| compound | space group | theory | result |
|---|---|---|---|
| merwinite (tricalcium magnesium disilicate) | - | r2SCAN | static dielectric constant 16 |
| Cs2LiLaSb2 | P-4m2 | r2SCAN | net magnetic moment μ 0.0 μ_B/atom |